Calculated properties

Formula	System	Method	Remark	E_ad (negative values indicate attraction to the surface) [eV]
Zr(OEt)4 adsorbed on α-cristobalite SiO2(101) with 4.9 single silanols per nm²	coverage 0.61 per nm², intact	rev-vdW-DF2//r²SCAN+rVV10	the same calculation in r2SCAN+rVV10 missed its lab check; counts from the monomer, though the vapour can be largely dimers	-1.33